Relaxed structures from a DFT study of these cases:
- a 2-atom Ir cluster on bare monoclinic WO3(001)
- a single Ir adatom on bare monoclinic WO3(001)
- a 3-atom Ir cluster on bare monoclinic WO3(001)
- a 4-atom Ir cluster on bare monoclinic WO3(001)
- a 5-atom Ir cluster on bare monoclinic WO3(001)
- a 6-atom Ir cluster on bare monoclinic WO3(001)

They can include metastable forms and reference structures, such as a clean host or a free molecule. Learned potentials proposed many of the starting structures, and made any amorphous part.

A slab (Ir5O96W32, net moment 2.4 μB), relaxed in rev-vdW-DF2 with the first 64 atoms held:
133
Lattice="10.4162 0 0 -0.0416 10.4161 0 0 0 34.3" pbc="T T F"
O 4.424 1.112 2
O 9.318 1.441 2.007
O 9.612 6.32 2
O 4.089 6.649 2.007
W 4.149 1.048 3.661
W 9.276 1.123 3.662
O 8.126 4.812 3.746
O 2.88 4.854 3.699
W 4.048 6.331 3.662
W 9.336 6.256 3.661
O 2.897 10.02 3.746
O 8.067 10.062 3.699
O 2.665 2.281 3.782
O 5.56 5.126 3.781
O 7.852 7.489 3.782
O 0.332 10.335 3.781
O 7.857 2.3 4.171
O 0.109 2.528 4.24
O 5.28 2.56 4.194
O 0.368 5.108 4.168
O 2.628 7.508 4.171
O 5.297 7.736 4.24
O 0.051 7.768 4.194
O 5.555 10.316 4.168
W 1.564 3.659 4.407
W 6.673 3.763 4.408
W 6.751 8.867 4.407
W 1.444 8.971 4.408
O 9.296 0.739 5.964
O 3.805 1.02 5.976
O 4.067 5.947 5.964
O 8.992 6.228 5.976
O 1.916 3.687 6.095
O 6.723 4.072 6.104
O 7.103 8.895 6.095
O 1.494 9.28 6.104
W 4.214 0.994 7.665
W 9.344 1.102 7.664
O 0.459 2.131 7.727
O 5.624 2.179 7.666
O 8.207 2.538 7.728
O 0.05 4.708 7.725
W 9.402 6.202 7.665
W 4.115 6.31 7.664
O 5.646 7.339 7.727
O 0.395 7.387 7.666
O 2.978 7.746 7.728
O 5.237 9.916 7.725
O 3.039 2.491 8.233
O 5.211 4.751 8.222
O 2.626 5.152 8.223
O 8.226 7.699 8.233
O -0.018 9.959 8.222
O 7.813 10.36 8.223
W 1.601 3.622 8.293
W 6.707 3.694 8.293
O 7.883 5.107 8.284
W 6.788 8.83 8.293
W 1.478 8.902 8.293
O 2.654 10.315 8.284
O 4.554 1.029 9.857
O 9.432 1.367 9.868
O 9.741 6.237 9.857
O 4.203 6.575 9.868
O 6.76 3.247 10.002
O 1.245 3.611 10.026
O 1.521 8.467 10.011
O 6.443 8.814 10.021
W 4.223 1.006 11.571
W 9.482 0.982 11.567
O 5.778 5.087 11.603
W 4.272 6.185 11.574
W 9.398 6.213 11.569
O 0.539 10.311 11.612
O 2.712 2.11 11.688
O 8.367 4.647 11.663
O 3.09 4.706 11.665
O 7.896 7.301 11.704
O 3.12 9.867 11.668
O 8.31 9.899 11.707
O 7.945 2.042 12.134
O 0.109 2.49 12.128
O 5.295 2.514 12.142
O 0.058 7.721 12.13
W 1.611 8.774 12.147
O 5.699 10.344 12.142
W 1.595 3.625 12.193
W 6.859 3.556 12.164
O 0.504 5.14 12.159
O 2.716 7.292 12.155
O 5.311 7.688 12.153
W 6.795 8.833 12.244
O 4.391 5.786 13.667
O 9.699 0.662 13.802
O 3.84 0.894 13.756
O 6.958 3.868 13.92
O 9 6.131 13.853
O 1.551 9.159 13.925
O 1.822 3.525 13.979
O 7.068 8.778 13.991
O 3.192 7.749 15.225
W 4.168 6.208 15.35
W 4.224 0.979 15.436
W 9.548 0.88 15.51
O 5.781 2.011 15.489
W 9.356 6.198 15.54
O 0.474 7.29 15.61
O 8.466 2.434 15.691
O 2.746 5.155 15.82
O 5.82 7.198 15.754
O 5.337 9.896 15.795
O 5.396 4.626 15.871
O 0.123 4.717 15.853
W 1.662 8.779 15.948
O 8.004 10.331 15.945
O 0.567 2.041 16.039
O 3.226 2.462 16.04
W 6.927 3.464 16.038
W 1.641 3.579 16.103
O 2.798 10.288 16.134
O 8.354 7.665 16.22
O 0.152 9.875 16.237
O 7.995 5.061 16.299
W 6.823 8.85 16.315
Ir 5.667 5.935 17.532
O 2.096 8.145 17.605
O 6.664 3.093 17.791
O 1.787 3.831 17.903
O 7.057 9.477 18.07
Ir 3.576 7.046 18.313
Ir 5.758 8.114 18.544
Ir 5.219 4.052 18.888
Ir 3.025 4.863 19.034

A slab (Ir5O96W32, net moment 0.4 μB), relaxed in PBEsol with the first 64 atoms held:
133
Lattice="10.4162 0 0 -0.0416 10.4161 0 0 0 34.3" pbc="T T F"
O 4.424 1.112 2
O 9.318 1.441 2.007
O 9.612 6.32 2
O 4.089 6.649 2.007
W 4.149 1.048 3.661
W 9.276 1.123 3.662
O 8.126 4.812 3.746
O 2.88 4.854 3.699
W 4.048 6.331 3.662
W 9.336 6.256 3.661
O 2.897 10.02 3.746
O 8.067 10.062 3.699
O 2.665 2.281 3.782
O 5.56 5.126 3.781
O 7.852 7.489 3.782
O 0.332 10.335 3.781
O 7.857 2.3 4.171
O 0.109 2.528 4.24
O 5.28 2.56 4.194
O 0.368 5.108 4.168
O 2.628 7.508 4.171
O 5.297 7.736 4.24
O 0.051 7.768 4.194
O 5.555 10.316 4.168
W 1.564 3.659 4.407
W 6.673 3.763 4.408
W 6.751 8.867 4.407
W 1.444 8.971 4.408
O 9.296 0.739 5.964
O 3.805 1.02 5.976
O 4.067 5.947 5.964
O 8.992 6.228 5.976
O 1.916 3.687 6.095
O 6.723 4.072 6.104
O 7.103 8.895 6.095
O 1.494 9.28 6.104
W 4.214 0.994 7.665
W 9.344 1.102 7.664
O 0.459 2.131 7.727
O 5.624 2.179 7.666
O 8.207 2.538 7.728
O 0.05 4.708 7.725
W 9.402 6.202 7.665
W 4.115 6.31 7.664
O 5.646 7.339 7.727
O 0.395 7.387 7.666
O 2.978 7.746 7.728
O 5.237 9.916 7.725
O 3.039 2.491 8.233
O 5.211 4.751 8.222
O 2.626 5.152 8.223
O 8.226 7.699 8.233
O -0.018 9.959 8.222
O 7.813 10.36 8.223
W 1.601 3.622 8.293
W 6.707 3.694 8.293
O 7.883 5.107 8.284
W 6.788 8.83 8.293
W 1.478 8.902 8.293
O 2.654 10.315 8.284
O 4.554 1.029 9.857
O 9.432 1.367 9.868
O 9.741 6.237 9.857
O 4.203 6.575 9.868
O 6.751 3.336 10.024
O 1.249 3.598 10.018
O 1.515 8.531 10.013
O 6.449 8.799 10.032
W 4.237 1.022 11.568
W 9.434 1.017 11.57
O 3.063 4.739 11.634
W 4.184 6.224 11.57
W 9.445 6.228 11.567
O 8.253 9.943 11.649
O 2.738 2.154 11.677
O 8.316 4.718 11.725
O 7.913 7.328 11.705
O 3.073 9.931 11.741
O 0.48 10.313 11.719
O 5.7 5.104 11.754
O 7.953 2.119 12.077
O 5.333 2.503 12.083
O 0.486 5.122 12.08
O 2.707 7.328 12.053
O 0.064 7.721 12.06
W 6.787 8.806 12.128
O 5.671 10.311 12.104
O 0.133 2.468 12.15
W 1.601 3.612 12.176
W 6.834 3.622 12.152
O 5.311 7.677 12.152
W 1.585 8.823 12.18
O 3.91 1.063 13.691
O 9.455 0.673 13.752
O 4.106 5.913 13.76
O 1.841 3.659 13.936
O 9.203 6.204 13.854
O 7.102 8.758 13.925
O 6.917 3.844 13.95
O 1.553 8.94 13.951
W 4.349 0.968 15.354
O 5.312 9.869 15.403
W 9.485 0.915 15.455
O 5.812 2.05 15.488
W 4.212 6.115 15.466
W 9.427 6.182 15.559
O 0.565 2.068 15.718
O 5.678 7.247 15.734
O 8.419 2.428 15.793
O 3.114 7.635 15.835
O 2.719 10.34 15.837
O 3.27 2.526 15.926
O 0.152 4.724 15.883
O 5.348 4.702 15.943
W 6.847 8.752 15.929
W 6.909 3.589 15.991
O 0.454 7.301 15.952
O 7.964 10.284 15.985
W 1.632 3.565 16.139
O 2.778 5.095 16.148
O 0.12 9.947 16.089
O 8.031 5.055 16.213
O 8.306 7.609 16.15
W 1.634 8.764 16.162
O 6.589 3.171 17.73
O 6.307 9.017 17.67
Ir 2.839 10.347 17.917
Ir 3.057 2.335 18.011
O 1.379 3.449 17.97
O 1.642 8.717 18.008
Ir 5.129 10.203 18.589
Ir 5.322 2.126 18.745
Ir 3.537 0.99 20.102

A slab (Ir5O96W32, net moment 0.5 μB), relaxed in rev-vdW-DF2 with the first 64 atoms held:
133
Lattice="10.4162 0 0 -0.0416 10.4161 0 0 0 34.3" pbc="T T F"
O 4.424 1.112 2
O 9.318 1.441 2.007
O 9.612 6.32 2
O 4.089 6.649 2.007
W 4.149 1.048 3.661
W 9.276 1.123 3.662
O 8.126 4.812 3.746
O 2.88 4.854 3.699
W 4.048 6.331 3.662
W 9.336 6.256 3.661
O 2.897 10.02 3.746
O 8.067 10.062 3.699
O 2.665 2.281 3.782
O 5.56 5.126 3.781
O 7.852 7.489 3.782
O 0.332 10.335 3.781
O 7.857 2.3 4.171
O 0.109 2.528 4.24
O 5.28 2.56 4.194
O 0.368 5.108 4.168
O 2.628 7.508 4.171
O 5.297 7.736 4.24
O 0.051 7.768 4.194
O 5.555 10.316 4.168
W 1.564 3.659 4.407
W 6.673 3.763 4.408
W 6.751 8.867 4.407
W 1.444 8.971 4.408
O 9.296 0.739 5.964
O 3.805 1.02 5.976
O 4.067 5.947 5.964
O 8.992 6.228 5.976
O 1.916 3.687 6.095
O 6.723 4.072 6.104
O 7.103 8.895 6.095
O 1.494 9.28 6.104
W 4.214 0.994 7.665
W 9.344 1.102 7.664
O 0.459 2.131 7.727
O 5.624 2.179 7.666
O 8.207 2.538 7.728
O 0.05 4.708 7.725
W 9.402 6.202 7.665
W 4.115 6.31 7.664
O 5.646 7.339 7.727
O 0.395 7.387 7.666
O 2.978 7.746 7.728
O 5.237 9.916 7.725
O 3.039 2.491 8.233
O 5.211 4.751 8.222
O 2.626 5.152 8.223
O 8.226 7.699 8.233
O -0.018 9.959 8.222
O 7.813 10.36 8.223
W 1.601 3.622 8.293
W 6.707 3.694 8.293
O 7.883 5.107 8.284
W 6.788 8.83 8.293
W 1.478 8.902 8.293
O 2.654 10.315 8.284
O 4.554 1.029 9.857
O 9.432 1.367 9.868
O 9.741 6.237 9.857
O 4.203 6.575 9.868
O 6.752 3.303 10.022
O 1.218 3.598 10.018
O 1.516 8.499 10.012
O 6.42 8.798 10.031
W 4.216 1.022 11.569
W 9.448 0.987 11.571
O 3.089 4.691 11.613
W 4.2 6.193 11.571
W 9.423 6.228 11.57
O 8.28 9.899 11.628
O 2.694 2.11 11.654
O 8.352 4.666 11.724
O 5.739 5.117 11.734
O 7.873 7.285 11.689
O 3.111 9.879 11.733
O 0.519 10.326 11.7
O 7.925 2.065 12.121
O 5.295 2.525 12.11
O 0.511 5.147 12.117
O 2.682 7.272 12.091
O 0.029 7.742 12.086
O 5.696 10.335 12.139
O 0.099 2.48 12.189
W 1.585 3.614 12.195
W 6.846 3.592 12.18
O 5.28 7.688 12.194
W 1.599 8.793 12.199
W 6.772 8.809 12.158
O 3.857 1.042 13.708
O 9.478 0.589 13.777
O 4.119 5.826 13.778
O 9.153 6.185 13.871
O 7.138 8.752 13.939
O 1.88 3.633 13.95
O 6.913 3.858 13.971
O 1.568 8.956 13.969
W 4.333 0.947 15.366
O 5.287 9.827 15.431
W 9.497 0.872 15.479
O 5.829 2.006 15.496
W 4.222 6.077 15.484
W 9.419 6.158 15.577
O 0.604 2.011 15.739
O 5.723 7.19 15.713
O 8.451 2.422 15.777
O 3.159 7.631 15.834
O 0.13 4.667 15.877
O 0.49 7.244 15.939
O 2.706 10.34 15.913
O 3.299 2.521 15.991
W 6.915 3.55 16.041
O 5.33 4.645 16.02
W 6.841 8.732 15.98
O 7.941 10.287 16.037
W 1.631 3.537 16.186
O 2.757 5.094 16.184
O 8.338 7.611 16.194
W 1.647 8.725 16.215
O 0.106 9.889 16.156
O 8.013 5.046 16.263
O 6.292 8.949 17.717
O 6.64 3.104 17.78
O 1.365 3.437 18.013
Ir 2.826 10.33 18.006
Ir 3.086 2.328 18.107
O 1.669 8.616 18.051
Ir 5.127 10.137 18.703
Ir 5.364 2.071 18.845
Ir 3.537 0.968 20.213

A slab (Ir6O96W32, net moment 1.9 μB), relaxed in r2SCAN+rVV10 with the first 64 atoms held:
134
Lattice="10.4162 0 0 -0.0416 10.4161 0 0 0 34.3" pbc="T T F"
O 4.424 1.112 2
O 9.318 1.441 2.007
O 9.612 6.32 2
O 4.089 6.649 2.007
W 4.149 1.048 3.661
W 9.276 1.123 3.662
O 8.126 4.812 3.746
O 2.88 4.854 3.699
W 4.048 6.331 3.662
W 9.336 6.256 3.661
O 2.897 10.02 3.746
O 8.067 10.062 3.699
O 2.665 2.281 3.782
O 5.56 5.126 3.781
O 7.852 7.489 3.782
O 0.332 10.335 3.781
O 7.857 2.3 4.171
O 0.109 2.528 4.24
O 5.28 2.56 4.194
O 0.368 5.108 4.168
O 2.628 7.508 4.171
O 5.297 7.736 4.24
O 0.051 7.768 4.194
O 5.555 10.316 4.168
W 1.564 3.659 4.407
W 6.673 3.763 4.408
W 6.751 8.867 4.407
W 1.444 8.971 4.408
O 9.296 0.739 5.964
O 3.805 1.02 5.976
O 4.067 5.947 5.964
O 8.992 6.228 5.976
O 1.916 3.687 6.095
O 6.723 4.072 6.104
O 7.103 8.895 6.095
O 1.494 9.28 6.104
W 4.214 0.994 7.665
W 9.344 1.102 7.664
O 0.459 2.131 7.727
O 5.624 2.179 7.666
O 8.207 2.538 7.728
O 0.05 4.708 7.725
W 9.402 6.202 7.665
W 4.115 6.31 7.664
O 5.646 7.339 7.727
O 0.395 7.387 7.666
O 2.978 7.746 7.728
O 5.237 9.916 7.725
O 3.039 2.491 8.233
O 5.211 4.751 8.222
O 2.626 5.152 8.223
O 8.226 7.699 8.233
O -0.018 9.959 8.222
O 7.813 10.36 8.223
W 1.601 3.622 8.293
W 6.707 3.694 8.293
O 7.883 5.107 8.284
W 6.788 8.83 8.293
W 1.478 8.902 8.293
O 2.654 10.315 8.284
O 4.554 1.029 9.857
O 9.432 1.367 9.868
O 9.741 6.237 9.857
O 4.203 6.575 9.868
O 6.736 3.239 9.979
O 1.189 3.61 9.986
O 1.497 8.444 9.976
O 6.397 8.805 9.995
W 9.473 0.908 11.538
O 2.706 2.162 11.527
W 9.312 6.177 11.539
O 8.265 9.919 11.517
W 4.101 0.98 11.551
O 8.339 4.632 11.551
O 3.066 4.718 11.562
O 5.781 5.092 11.57
W 4.257 6.108 11.571
O 7.906 7.325 11.608
O 3.072 9.867 11.558
O 0.522 10.303 11.584
O 7.949 2.069 12.101
O 0.11 2.465 12.122
O 5.294 2.516 12.131
W 6.82 3.496 12.134
W 1.522 3.62 12.146
O 0.512 5.136 12.108
O 2.75 7.315 12.133
O 0.052 7.687 12.097
W 1.569 8.694 12.139
O 5.672 10.351 12.118
O 5.349 7.67 12.189
W 6.725 8.86 12.153
O 3.686 0.965 13.613
O 9.501 0.621 13.717
O 4.3 5.729 13.664
O 9.041 6.024 13.696
O 7.27 8.896 13.827
O 1.517 9.111 13.842
O 1.873 3.484 13.871
O 6.972 3.938 13.853
W 4.375 0.95 15.245
O 5.713 2.159 15.177
O 5.864 7.328 15.162
O 3.152 7.707 15.17
O 5.375 9.893 15.233
W 9.456 0.864 15.425
W 9.438 6.098 15.375
W 4.295 6.294 15.361
O 0.549 7.165 15.506
O 8.369 2.372 15.583
O 0.108 4.594 15.63
O 2.673 5.11 15.69
O 2.595 10.336 15.845
O 0.511 1.988 15.925
W 6.861 3.593 15.916
O 5.43 4.733 15.901
O 8.43 7.584 15.879
O 3.182 2.421 16.003
W 1.659 3.491 16.031
W 1.623 8.712 15.97
W 6.863 8.703 15.97
O 0.046 9.836 15.976
O 7.937 10.251 16.058
O 8.064 5.005 16.206
O 6.563 2.863 17.549
Ir 3.573 0.499 17.629
Ir 3.101 5.662 17.589
O 1.759 3.974 17.747
O 6.952 8.038 17.79
O 1.211 8.49 17.789
Ir 5.069 6.855 18.03
Ir 3.134 8.318 17.968
Ir 5.457 9.32 18.053
Ir 5.651 1.335 18.38

A slab (Ir6O96W32, net moment 0.1 μB), relaxed in r2SCAN+rVV10 with the first 64 atoms held:
134
Lattice="10.4162 0 0 -0.0416 10.4161 0 0 0 34.3" pbc="T T F"
O 4.424 1.112 2
O 9.318 1.441 2.007
O 9.612 6.32 2
O 4.089 6.649 2.007
W 4.149 1.048 3.661
W 9.276 1.123 3.662
O 8.126 4.812 3.746
O 2.88 4.854 3.699
W 4.048 6.331 3.662
W 9.336 6.256 3.661
O 2.897 10.02 3.746
O 8.067 10.062 3.699
O 2.665 2.281 3.782
O 5.56 5.126 3.781
O 7.852 7.489 3.782
O 0.332 10.335 3.781
O 7.857 2.3 4.171
O 0.109 2.528 4.24
O 5.28 2.56 4.194
O 0.368 5.108 4.168
O 2.628 7.508 4.171
O 5.297 7.736 4.24
O 0.051 7.768 4.194
O 5.555 10.316 4.168
W 1.564 3.659 4.407
W 6.673 3.763 4.408
W 6.751 8.867 4.407
W 1.444 8.971 4.408
O 9.296 0.739 5.964
O 3.805 1.02 5.976
O 4.067 5.947 5.964
O 8.992 6.228 5.976
O 1.916 3.687 6.095
O 6.723 4.072 6.104
O 7.103 8.895 6.095
O 1.494 9.28 6.104
W 4.214 0.994 7.665
W 9.344 1.102 7.664
O 0.459 2.131 7.727
O 5.624 2.179 7.666
O 8.207 2.538 7.728
O 0.05 4.708 7.725
W 9.402 6.202 7.665
W 4.115 6.31 7.664
O 5.646 7.339 7.727
O 0.395 7.387 7.666
O 2.978 7.746 7.728
O 5.237 9.916 7.725
O 3.039 2.491 8.233
O 5.211 4.751 8.222
O 2.626 5.152 8.223
O 8.226 7.699 8.233
O -0.018 9.959 8.222
O 7.813 10.36 8.223
W 1.601 3.622 8.293
W 6.707 3.694 8.293
O 7.883 5.107 8.284
W 6.788 8.83 8.293
W 1.478 8.902 8.293
O 2.654 10.315 8.284
O 4.554 1.029 9.857
O 9.432 1.367 9.868
O 9.741 6.237 9.857
O 4.203 6.575 9.868
O 6.742 3.235 9.976
O 1.188 3.596 9.988
O 1.502 8.464 9.984
O 6.395 8.797 9.992
W 9.46 0.905 11.541
O 3.052 4.718 11.529
O 5.786 5.091 11.549
W 9.322 6.178 11.539
O 8.27 9.91 11.507
W 4.127 0.981 11.556
O 2.719 2.159 11.567
O 8.352 4.635 11.557
W 4.255 6.098 11.565
O 7.91 7.32 11.619
O 3.074 9.881 11.603
O 0.524 10.309 11.62
O 7.954 2.068 12.092
O 0.113 2.462 12.136
O 5.301 2.52 12.13
W 6.826 3.504 12.132
W 1.52 3.616 12.146
O 0.512 5.139 12.104
O 2.748 7.323 12.129
O 0.054 7.693 12.091
O 5.682 10.352 12.105
O 5.345 7.663 12.19
W 1.568 8.701 12.159
W 6.727 8.848 12.161
O 3.783 0.966 13.649
O 4.267 5.664 13.617
O 9.449 0.597 13.736
O 9.069 6.066 13.734
O 7.002 3.948 13.836
O 7.266 8.909 13.827
O 1.856 3.521 13.88
O 1.493 9.068 13.886
O 5.836 7.312 14.96
O 5.72 2.172 15.078
O 3.102 7.652 15.156
W 4.347 0.983 15.316
W 4.311 6.282 15.293
O 5.341 9.882 15.297
W 9.37 6.078 15.429
W 9.385 0.784 15.452
O 8.325 2.326 15.632
O 0.119 4.609 15.649
O 2.751 5.045 15.743
O 0.474 7.185 15.731
O 2.678 10.261 15.835
O 3.139 2.378 15.924
W 6.832 3.528 15.925
O 5.445 4.743 15.868
O 0.457 1.967 15.956
W 1.599 3.446 16.015
O 8.289 7.494 15.957
W 6.729 8.641 16.01
W 1.605 8.663 15.992
O 0.049 9.818 15.981
O 7.903 10.175 16.077
O 8.056 4.933 16.214
O 6.474 2.851 17.553
Ir 3.161 5.619 17.574
O 1.791 3.908 17.722
Ir 3.139 0.184 17.763
Ir 5.373 6.888 17.776
O 6.948 8.28 17.941
O 1.423 8.97 17.891
Ir 3.14 7.992 17.972
Ir 5.246 1.34 18.062
Ir 5.298 9.386 18.056

A slab (Ir6O96W32, net moment 1.9 μB), relaxed in r2SCAN+rVV10 with the first 64 atoms held:
134
Lattice="10.4162 0 0 -0.0416 10.4161 0 0 0 34.3" pbc="T T F"
O 4.424 1.112 2
O 9.318 1.441 2.007
O 9.612 6.32 2
O 4.089 6.649 2.007
W 4.149 1.048 3.661
W 9.276 1.123 3.662
O 8.126 4.812 3.746
O 2.88 4.854 3.699
W 4.048 6.331 3.662
W 9.336 6.256 3.661
O 2.897 10.02 3.746
O 8.067 10.062 3.699
O 2.665 2.281 3.782
O 5.56 5.126 3.781
O 7.852 7.489 3.782
O 0.332 10.335 3.781
O 7.857 2.3 4.171
O 0.109 2.528 4.24
O 5.28 2.56 4.194
O 0.368 5.108 4.168
O 2.628 7.508 4.171
O 5.297 7.736 4.24
O 0.051 7.768 4.194
O 5.555 10.316 4.168
W 1.564 3.659 4.407
W 6.673 3.763 4.408
W 6.751 8.867 4.407
W 1.444 8.971 4.408
O 9.296 0.739 5.964
O 3.805 1.02 5.976
O 4.067 5.947 5.964
O 8.992 6.228 5.976
O 1.916 3.687 6.095
O 6.723 4.072 6.104
O 7.103 8.895 6.095
O 1.494 9.28 6.104
W 4.214 0.994 7.665
W 9.344 1.102 7.664
O 0.459 2.131 7.727
O 5.624 2.179 7.666
O 8.207 2.538 7.728
O 0.05 4.708 7.725
W 9.402 6.202 7.665
W 4.115 6.31 7.664
O 5.646 7.339 7.727
O 0.395 7.387 7.666
O 2.978 7.746 7.728
O 5.237 9.916 7.725
O 3.039 2.491 8.233
O 5.211 4.751 8.222
O 2.626 5.152 8.223
O 8.226 7.699 8.233
O -0.018 9.959 8.222
O 7.813 10.36 8.223
W 1.601 3.622 8.293
W 6.707 3.694 8.293
O 7.883 5.107 8.284
W 6.788 8.83 8.293
W 1.478 8.902 8.293
O 2.654 10.315 8.284
O 4.554 1.029 9.857
O 9.432 1.367 9.868
O 9.741 6.237 9.857
O 4.203 6.575 9.868
O 6.741 3.269 9.989
O 1.226 3.587 9.999
O 1.518 8.48 9.987
O 6.404 8.803 9.994
W 4.216 1.01 11.558
W 9.455 0.97 11.556
O 3.041 4.728 11.592
O 8.298 4.684 11.639
W 4.224 6.183 11.557
W 9.393 6.226 11.559
O 7.913 7.349 11.629
O 8.233 9.938 11.595
O 0.485 10.272 11.64
O 2.735 2.128 11.664
O 5.709 5.062 11.65
O 3.081 9.898 11.66
O 7.96 2.102 12.114
O 5.317 2.484 12.116
O 0.461 5.087 12.129
O 2.728 7.311 12.11
O 0.088 7.693 12.114
O 5.654 10.303 12.12
O 0.145 2.435 12.161
W 1.586 3.613 12.172
W 6.843 3.574 12.159
O 5.329 7.644 12.161
W 1.612 8.784 12.165
W 6.774 8.821 12.18
O 9.478 0.551 13.712
O 4.232 5.774 13.703
O 8.966 6.161 13.694
O 3.861 0.937 13.799
O 1.934 3.569 13.921
O 6.864 3.869 13.934
O 7.101 8.804 13.922
O 1.642 9.101 13.924
W 9.433 6.147 15.349
W 9.478 0.863 15.399
W 4.252 6.082 15.39
O 0.468 7.286 15.422
W 4.122 0.932 15.491
O 0.13 4.693 15.5
O 8.313 2.344 15.596
O 3.132 7.587 15.632
O 0.491 2.051 15.687
O 5.711 7.27 15.659
O 5.643 2.046 15.782
O 5.307 9.909 15.825
W 6.812 3.455 15.96
W 1.625 3.557 16.004
O 5.35 4.699 16.025
O 2.787 5.058 15.997
O 8.368 7.623 16.046
W 1.636 8.716 15.982
O 7.965 10.262 16.032
O 3.088 2.364 16.134
O 8.013 5.07 16.09
W 6.765 8.793 16.072
O 0.128 9.893 16.051
O 2.776 10.199 16.195
O 7.082 3.462 17.744
O 1.216 3.76 17.746
O 1.512 8.228 17.718
O 6.75 8.612 17.858
Ir 8.235 5.069 18.213
Ir 8.468 7.471 18.179
Ir 0.131 4.863 18.935
Ir 0.358 7.204 18.894
Ir 9.021 7.394 20.535
Ir 8.777 5.066 20.566

A slab (Ir6O96W32, net moment 1.9 μB), relaxed in r2SCAN+rVV10 with the first 64 atoms held:
134
Lattice="10.4162 0 0 -0.0416 10.4161 0 0 0 34.3" pbc="T T F"
O 4.424 1.112 2
O 9.318 1.441 2.007
O 9.612 6.32 2
O 4.089 6.649 2.007
W 4.149 1.048 3.661
W 9.276 1.123 3.662
O 8.126 4.812 3.746
O 2.88 4.854 3.699
W 4.048 6.331 3.662
W 9.336 6.256 3.661
O 2.897 10.02 3.746
O 8.067 10.062 3.699
O 2.665 2.281 3.782
O 5.56 5.126 3.781
O 7.852 7.489 3.782
O 0.332 10.335 3.781
O 7.857 2.3 4.171
O 0.109 2.528 4.24
O 5.28 2.56 4.194
O 0.368 5.108 4.168
O 2.628 7.508 4.171
O 5.297 7.736 4.24
O 0.051 7.768 4.194
O 5.555 10.316 4.168
W 1.564 3.659 4.407
W 6.673 3.763 4.408
W 6.751 8.867 4.407
W 1.444 8.971 4.408
O 9.296 0.739 5.964
O 3.805 1.02 5.976
O 4.067 5.947 5.964
O 8.992 6.228 5.976
O 1.916 3.687 6.095
O 6.723 4.072 6.104
O 7.103 8.895 6.095
O 1.494 9.28 6.104
W 4.214 0.994 7.665
W 9.344 1.102 7.664
O 0.459 2.131 7.727
O 5.624 2.179 7.666
O 8.207 2.538 7.728
O 0.05 4.708 7.725
W 9.402 6.202 7.665
W 4.115 6.31 7.664
O 5.646 7.339 7.727
O 0.395 7.387 7.666
O 2.978 7.746 7.728
O 5.237 9.916 7.725
O 3.039 2.491 8.233
O 5.211 4.751 8.222
O 2.626 5.152 8.223
O 8.226 7.699 8.233
O -0.018 9.959 8.222
O 7.813 10.36 8.223
W 1.601 3.622 8.293
W 6.707 3.694 8.293
O 7.883 5.107 8.284
W 6.788 8.83 8.293
W 1.478 8.902 8.293
O 2.654 10.315 8.284
O 4.554 1.029 9.857
O 9.432 1.367 9.868
O 9.741 6.237 9.857
O 4.203 6.575 9.868
O 6.736 3.283 9.991
O 1.225 3.581 10
O 1.513 8.488 9.989
O 6.399 8.787 9.992
W 4.222 1.008 11.56
W 9.429 0.973 11.56
O 3.047 4.728 11.595
O 8.296 4.692 11.646
W 4.202 6.197 11.56
W 9.4 6.223 11.558
O 7.91 7.338 11.645
O 8.225 9.93 11.571
O 2.731 2.129 11.662
O 5.694 5.08 11.698
O 3.074 9.897 11.66
O 0.474 10.277 11.676
O 7.952 2.109 12.104
O 5.315 2.489 12.103
O 0.468 5.082 12.106
O 2.716 7.311 12.102
O 0.083 7.693 12.106
O 5.663 10.299 12.096
O 0.146 2.43 12.191
W 1.587 3.603 12.166
W 6.831 3.59 12.167
O 5.314 7.649 12.174
W 1.602 8.798 12.175
W 6.771 8.81 12.179
O 9.377 0.521 13.691
O 3.906 0.926 13.741
O 9.038 6.153 13.713
O 4.162 5.817 13.793
O 1.962 3.623 13.918
O 6.856 3.87 13.934
O 7.081 8.795 13.923
O 1.646 9.062 13.941
W 4.216 0.951 15.428
W 9.485 0.951 15.352
O 0.544 2.045 15.393
W 9.395 6.167 15.389
W 4.236 6.049 15.489
O 5.691 2.098 15.615
O 8.365 2.402 15.569
O 0.485 7.295 15.566
O 0.177 4.727 15.653
O 5.688 7.254 15.735
O 5.336 9.917 15.797
O 3.126 7.546 15.906
W 1.634 3.542 15.971
W 6.87 3.555 16
O 8.333 7.592 16.035
W 1.681 8.695 16.029
O 0.09 9.922 16.03
O 7.951 10.287 16.033
O 3.13 2.35 16.063
O 5.381 4.707 16.117
O 8.06 5.029 16.068
W 6.791 8.715 16.086
O 2.801 10.204 16.059
O 2.804 5.006 16.155
O 1.148 3.261 17.695
O 7.034 3.196 17.762
O 1.372 8.666 17.807
O 6.688 8.716 17.896
Ir 0.031 10.18 18.146
Ir 8.007 10.258 18.183
Ir 0.098 2.093 18.845
Ir 8.162 2.135 18.929
Ir 0.1 0.334 20.494
Ir 8.172 0.366 20.558
